{"compound": "zinc-doped GaAs with a dopant concentration of 10^17 cm⁻³, annealed at 550 °C after growth at 650 °C, an anion share of 0.4 and a hydrogen partial pressure of 10^−1 bar", "method": "VASP (PBEsol with hybrid band edges)", "remark": "in holes, at the solubility limit", "log10 of the doping limit per cm³": 19.41}
{"compound": "tetragonal Ni2Be", "space_group": "I4/mmm", "system": "(1 0 3) slab, spin-unpolarized", "method": "PBE", "work function [eV]": 5.14}
{"compound": "rhombohedral Ba4PtO6", "space_group": "R-3c", "method": "r2SCAN (on a learned potential's structures, which DFT didn't relax again where its forces were small, with any size correction from that potential's own relaxations)", "migration barrier for interstitial Cu [eV]": 0.88}
{"compound": "orthorhombic CuZn2AlTe4", "space_group": "Pnma", "method": "HSE06", "calculated band gap [eV]": 2.22}
{"compound": "RaPdP", "space_group": "P213", "method": "r2SCAN", "calculated band gap [eV]": 0.00}
{"compound": "copper containing trace cadmium at 500 °C under an applied +0.5 GPa", "method": "Our DFT code (LDA)", "remark": "positive pressure is hydrostatic tension", "exchange barrier [eV]": 0.490, "solute's relaxation volume [Å³]": 8.04, "activation energy of the solute's diffusion [eV]": 1.96, "log10 of the solute's D in cm²/s": -14.69}
{"compound": "orthorhombic zirconium ruthenium phosphide", "method": "r2SCAN", "density [g/cm³]": 8.10, "energy above competing phases [meV/atom]": -140, "cohesive energy [eV/atom]": 6.34, "states at Fermi level [per eV per atom]": 0.60}
{"compound": "Pb3(AsO4)Br3", "space_group": "R3m", "method": "a calculation of effective masses (r2SCAN on HSE06+D3's structure, without spin-orbit coupling)", "mean hole mass [mₑ]": 3.29, "density-of-states mass of the electrons [mₑ]": 4.04, "electron mass in the lightest direction [mₑ]": 1.16, "electron mass in the heaviest direction [mₑ]": 2.00, "electrons' distance to the next band at their edge [eV]": 0.26, "density-of-states mass of the holes [mₑ]": 7.44}
{"compound": "orthorhombic ordered Ni3SnGe0.5Si0.5", "space_group": "Pmm2", "system": "(0 0 1) slab", "method": "RPBE", "adsorption energy of Cl by RPBE [eV]": -0.92, "adsorption energy of OH by RPBE [eV]": 0.04, "adsorption energy of Cl less that of OH by RPBE [eV]": -0.96}
{"compound": "tetragonal MgMo2B2", "space_group": "P4/mbm", "method": "r2SCAN", "density [g/cm³]": 6.97, "cohesive energy [eV/atom]": 5.27, "states at Fermi level [per eV per atom]": 0.588}
{"compound": "rhombohedral HgSb2F12", "space_group": "R-3", "method": "r2SCAN+rVV10", "volume [Å³ per atom]": 13.9}
{"compound": "tetragonal Ra2BaTiO5", "space_group": "P4mm", "system": "(1 1 0) slab, a different cut", "method": "r2SCAN", "remark": "may be polar", "surface energy [J/m²]": 1.43}
{"compound": "tetragonal LiPtBi", "space_group": "P4/nmm", "method": "r2SCAN+rVV10", "density [g/cm³]": 12.10, "cohesive energy [eV/atom]": 3.86, "states at Fermi level [per eV per atom]": 0.383}
{"compound": "fourfold vacancy in HfO2 at Δμ(O) = −4.33 eV", "method": "HSE06", "remark": "Fermi level 2 eV below the conduction edge", "formation energy [eV]": 2.22}
{"compound": "LaSeBr", "space_group": "R-3m", "method": "HSE06", "calculated band gap [eV]": 3.57}
{"compound": "tetragonal YCoC", "space_group": "P42/mmc", "method": "r2SCAN+rVV10", "largest atomic moment [μB]": 1.33, "magnetisation [T]": 0.00, "size of the spin polarisation at Fermi level [%]": 0.0, "lead of parallel spins over the best other order [meV per magnetic atom]": -68}
{"compound": "cubic Ba2CeNiO6", "space_group": "Fm-3m", "method": "r2SCAN+U", "density [g/cm³]": 6.81, "energy above competing phases [meV/atom]": 46}
{"compound": "20 µm thick 3C-BP layer doped at 2 × 10¹⁵ cm⁻³", "method": "PBE electron-phonon scattering with PBE bands corrected to HSE06, in an energy-diffusion equation", "electrons' drift velocity at breakdown [10⁷ cm/s]": 1.34}
{"compound": "t-barium tetrafluorostannate", "method": "r2SCAN+rVV10", "formation energy [eV per atom]": -3.39}
{"compound": "cubic Cu3PS4 (copper thiophosphate)", "space_group": "P-43m", "method": "HSE06", "calculated least direct gap [eV]": 1.32}
{"compound": "tetragonal ordered IrIn0.2Ga0.8", "space_group": "P4/mmm", "method": "r2SCAN", "formation energy [eV per atom]": -0.39}
{"compound": "C: diamond with 1 S, 2 Si and 1 H added, and 3 C removed, in charge state −1, structure dd04f1", "method": "Our DFT code (PBEsol)", "energy from the start [eV]": -6.16}
{"compound": "PrPt", "space_group": "Cmcm", "system": "(010) surface", "method": "RPBE", "adsorption energy of C by RPBE [eV]": 3.04}
{"compound": "tetragonal Sr2HfGeO6", "space_group": "I4/m", "method": "HSE06", "calculated band gap [eV]": 6.40}